Formula; Symmetry; Case; Method; Result
La3Pt2Cu4; -; slab model of the (001) surface, approximately 8 Å in thickness, {10-11}-oriented in the parent hexagonal frame, gold in place of the outermost copper; MVS; density of states N(E) averaged over approximately EF ± 0.2 eV 0.516 states/eV per atom
Ti3N; R-3c, #167; vanadium at the Ti position, sublattice concentration 1/24; r2SCAN+SOC; density of states N(E) averaged over approximately EF ± 0.4 eV 0.716 states/eV per atom
Sc2BiS; C2/m; -; HISS+SOC; calculated Eg 0.00 eV
RuIr; P-3m1, #164; -; optB88-vdW; "density of states N(E) averaged over approximately EF ± 0.2 eV 0.886 states/eV per atom; mean magnitude of the group velocity on the Fermi surface 5.188 10⁵ m/s"
SrMgPdSi2; I-4m2; -; r2SCAN; "unit-cell parameter a 4.274 Å; unit-cell parameter c 10.83 Å"
thortveitite-type Sc2Ge2O7; -; P at the Ge position, sublattice concentration 1/6; PBE0; "calculated largest spacing between adjacent energy levels near the Fermi level 4.426 eV; calculated energy of the lowest unoccupied state relative to the highest occupied state 1.811 eV; total spin moment ms of the cell 1 μB; max. atomic spin moment ms 0.206 μB"
Ti3RuZn2; -; slab model of the (101) surface, ~9 Å thick ({310} of the parent cubic lattice); HSE06; density of states N(E) averaged over approximately EF ± 0.2 eV 0.474 states/eV per atom
ZrSnS4; -; Ga at the Sn position in a sheet, sublattice concentration 1/6; r2SCAN; substitutional energy 0.78 eV